Q: What does r2SCAN+rVV10 give for the (11-20) surface of Cu3Sn in P63/mmc?
A: The E_surf is 1.37 J m-2.

Task: estimate the r2SCAN+U result for Cs2NaCeF6 elpasolite.
Answer: bulk elastic modulus 36 GPa

Task: estimate the DFT (r2SCAN) result for Ta2Nb2Ge2C3 in P-3m1.
Answer: bulk elastic modulus 215 GPa

Q: What does r2SCAN+U give for CoCrO3 in R-3?
A: The ΔE_f is -1.77 eV/atom.

Task: estimate the DFT (r2SCAN) result for Zr3AsN3 in C2/m (elements: metals) (remark: another defect is cheaper).
Answer: ΔE for the lowest-energy site swap of two unlike atoms 8.09 eV

Task: estimate the DFT (r2SCAN) result for RhHf7V7W5O48 in P1.
Answer: volume 17.3 Å3/atom

Task: estimate the DFT (r2SCAN) result for Bi3AsO6 in P-1.
Answer: ΔE_f -1.28 eV/atom

Task: estimate the DFT (r2SCAN) result for Ni2GaSb2 in P-3m1.
Answer: magnetization M 0.00 μB/atom

Task: estimate the DFT (r2SCAN) result for WSi (312) in P2_13.
Answer: E_surf 2.60 J m-2

Task: estimate the DFT (r2SCAN) result for Pt4InGe3 (010) in Cmc2_1.
Answer: E_surf 1.16 J m-2

Q: What does DFT (r2SCAN) give for CrVO4-type VPO4?
A: The magnetization M is 0.00 μB/atom.

Q: What does DFT (r2SCAN) give for Pd5ZnSe in P4/mmm?
A: The elongation of the equilibrium crystal shape is 1, the particle flatness (Wulff model) is 1.21, the average surface energy γ_avg of the Wulff particle is 1.15 J m-2, the E_form (5 nm NP) is -0.199 eV/atom, the degree of sphericity of the equilibrium crystal habit is 0.94 and the area fraction of {001} facets in the Wulff shape is 17 %.

Q: What does hybrid DFT (HSE06) give for Tl2WO6 in P2/c?
A: The calculated band gap E_g is 2.51 eV.

Q: What does hybrid DFT (HSE06) give for BaBi2O6 in P6_3/mcm?
A: The calculated min. direct gap is 3.15 eV, the calculated energy gap including spin-orbit interaction is 2.86 eV, the volumetric mass density is 6.94 g/cm³ and the energy relative to competing phases is -11 meV per atom.
Experiment gives BaBi2O6 (P-31m) an optical gap of 1.93 eV (diffuse reflectance) and an optical gap of 2.6 eV (diffuse reflectance).

Q: What does DFT (r2SCAN) give for α-Ga2O3 in R-3c?
A: The high-frequency dielectric constant ε_∞ (r2SCAN) is 4.01.
Experimentally, it has an electronic permittivity of 3.69 (α, corundum).

Q: What does r2SCAN+rVV10 give for Rh5Bi8 in C2/m?
A: The shear modulus of elasticity is 22 GPa and the Young's modulus E is 59 GPa.

Q: What does DFT (r2SCAN) give for the dilute limit of Cu doping in V6CN in P-1?
A: The solution energy of Cu is 2.04 eV, the dissolution energy of copper at saturation is 2.04 eV, the relaxation volume of the Cu solute is 0.8 Å3 and the heat of solution at saturation minus that from the element is 0.00 eV.

Task: estimate the r2SCAN+rVV10 result for Ba2LuGa3O8 in P4/mmm.
Answer: ΔE_f -2.72 eV/atom

Q: What does DFT (r2SCAN) give for Ca6NiCu5As6 (10-12) in P-62m (no spin)?
A: The E_surf is 1.06 J m-2.

Task: estimate the HSE06+D3 result for a neutral Te vacancy in LuAlTe3 in R3m (Te-rich).
Answer: E_form 2.88 eV

Task: estimate the DFT (r2SCAN) result for HgPt4Te3 in P6_3/mmc.
Answer: volume 24.2 Å3/atom

Task: estimate the DFT (PBEsol) result for Hf2Fe3Si in P63/mmc.
Answer: shear modulus of elasticity 110 GPa and Young's modulus E 279 GPa

Task: estimate the DFT (r2SCAN) result for Zr3As2 in Pnma.
Answer: volume 20.2 Å3/atom

Q: What does DFT (r2SCAN) give for Hf2ZnGe3Se in P4/nmm?
A: The bulk elastic modulus is 117 GPa.

Task: estimate the hybrid DFT (HSE06) result for Ca4Ga6O12(O2) in R3m.
Answer: calculated band gap E_g 4.45 eV

Q: What does DFT (r2SCAN) give for Sc2In2Hf2N3 in P-3m1?
A: The ΔE_f is -1.42 eV/atom.

Task: estimate the r2SCAN+rVV10 result for Cs6Pb5InBr18 in P21.
Answer: maximum atomic magnetic moment μ_max 0.18 μ_B, saturation magnetic polarisation J_s 0.00 T and energy change from FM to the most stable non-FM ordering -11 meV per magnetic atom

Q: What does r2SCAN+rVV10 give for Hf21Te8Se6 in Imm2?
A: The bulk elastic modulus is 62 GPa.

Q: What does DFT (r2SCAN) give for ZnI2 in P1?
A: The shear modulus of elasticity is 8 GPa and the Young's modulus E is 19 GPa.

Q: What does r2SCAN+rVV10 give for K13Ga19S32 in P1?
A: The bulk elastic modulus is 34 GPa.

Q: What does DFT (r2SCAN) give for Hf3TaNi4AlSn3 in P-42m?
A: The bulk elastic modulus is 145 GPa.

Task: estimate the DFT (r2SCAN) result for SnVO2 (0001) in R-3m.
Answer: r2SCAN molecular adsorption energy of H2O -0.56 eV